Computed values

[LAK on r2SCAN geometries] amorphous InGaZnO4 of low density (5.53 g/cm³), H atom (neighbours Ga at 1.58 Å (which has 3 O); nearest O at 2.76 and 2.87 Å) at an O vacancy holding one H (charge -1; as H on metal; the missing O was bonded to 2 In and 1 Ga; nearest metals Ga at 2.0 Å, In at 2.6 Å, In at 2.9 Å, Ga at 2.9 Å and Zn at 3.3 Å) (remark: such values missed their lab check, which had only other elements; a learned potential made the glass; metals trap two of the electrons, and in HSE06 such forms are almost never as stable as charge +1): C_Q (e²qQ/h) of ²H = 0.069 MHz, EFG asymmetry parameter η = 0.13
[harmonic transition-state theory on r2SCAN+rVV10//rev-vdW-DF2] reaction Ru(acac)(CO)* → Ru(acac)* + CO* on Ru(10-11), acac: acetylacetonate (remark: the same calculation in rev-vdW-DF2 missed its lab check on barriers): log₁₀ of the forward rate constant k_f (s⁻¹) at 200 °C = 7.1, log₁₀ of the forward rate constant k_f (s⁻¹) at 300 °C = 8.2, log₁₀ of the forward rate constant k_f (s⁻¹) at 400 °C = 8.9
[binary-encounter-Bethe (BEB) theory on Hartree-Fock orbitals with an ωB97M-V threshold] gaseous AlH(NHMe), name: hydrido(methylamido)aluminium (remark: not checked against measurements): total electron ionization cross section at 8 eV = 0.120 Å², total electron ionization cross section at 10 eV = 0.580 Å², total electron ionization cross section at 12 eV = 1.20 Å², total electron ionization cross section at 15 eV = 2.31 Å², total electron ionization cross section at 20 eV = 4.34 Å², total electron ionization cross section at 30 eV = 6.98 Å²
[LAK on r2SCAN geometries] a-InGaZnO (In:Ga:Zn = 2:1:2), O atom (bonded to 2 In and 2 Zn; 3.14 Å from the defect) at an O vacancy (charge 0; the missing O was bonded to 2 In and 2 Zn; nearest metals In at 2.0 Å, In at 2.2 Å, Zn at 2.6 Å, Zn at 3.1 Å and In at 3.7 Å) (remark: such values missed their lab check; a learned potential made the glass; it may ionize in a larger cell): ¹⁷O C_Q = 2.05 MHz
[dielectric-dependent range-separated hybrid r2SCAN] Pd-for-Mo substitution in a freestanding 2H-phase MoS2 monolayer (remark: such values missed their lab check): (+/2+) thermodynamic transition level above the valence band edge = -0.16 eV, (+/2+) thermodynamic transition level below the conduction band edge = 2.92 eV, vacuum-referenced (+2/+1) charge transition level = -6.82 eV, (0/+) thermodynamic transition level above the valence band edge = 0.81 eV, (0/+) thermodynamic transition level below the conduction band edge = 1.94 eV, vacuum-referenced (+1/0) charge transition level = -5.85 eV
[ωB97M-V//ωB97X-D3(BJ)] unimolecular gas-phase decomposition of the rearranged RuOBr4 monocation to RuOBr3 + Br⁺ (remark: not checked against measurements): energy of dissociation at 0 K = 3.36 eV
[rev-vdW-DF2] Pt substituting for one Rh atom 4.5 Å beneath the stepped Rh(211) surface: perpendicular height of platinum measured from the outermost atoms of the clean surface = -4.54 Å, off-center displacement of Pt = 0.01 Å, shortest Pt–Rh distance = 2.69 Å, atoms-in-molecules (AIM) charge of platinum = -0.27 e, largest atomic displacement in the host lattice = 0.02 Å
[r2SCAN+rVV10 with HSE06 band edges] In3AlAs4 (P-43m), Co on In's site, an ordered alloy, with the pure elements as reservoirs (remark: not checked against measurements): defect formation energy at mid-gap = 1.69 eV, ground-state defect charge for E_F − E_V = E_g/2 = -1 e
[PBE0-D3(BJ)//ωB97X-D3(BJ)] gaseous Ru(PF3)3, name: tris(trifluorophosphine)ruthenium (remark: a ground state's spin is unsure): electronic energy of the triplet state with respect to the singlet state = 0.01 eV
[r2SCAN+rVV10 on r2SCAN geometries] amorphous InGaZnO4 with one added Ge atom, charge state q = +4, electron chemical potential at midgap, average over the cells' most stable sites (remark: not checked against measurements; a learned potential made the glass): incorporation energy with respect to bulk Ge = -3.96 eV, solution energy with a gas-phase Ge atom as reference = -8.02 eV
[r2SCAN+rVV10] initially bare cubic TaN(100), after replacing 7.8 N per nm² by O, removal of one surface atom as TaO2(g), 0.77 nm^2 surface supercell (remark: not checked against measurements; a rebuilt layer, which a real surface needn't reach; an upper bound; the starting surface has a lower form): ΔE_removal at the most favorable site found, with any ligands drawn from the surface = 9.90 eV
[r2SCAN+rVV10] GaS monolayer, free-standing, with one top-side S point vacancy and one Nb atom, adsorbed from below (remark: the atom pulls one of the sheet's from its place): electrons lost by Nb according to Bader charge analysis = 1.37 e, local magnetic moment on the Nb atom from Hirshfeld partitioning = 1.26 Bohr magnetons, net spin moment = 1 Bohr magnetons, distance of closest approach between Nb and S atoms = 2.34 Å, distance of closest approach between Nb and Ga atoms = 2.59 Å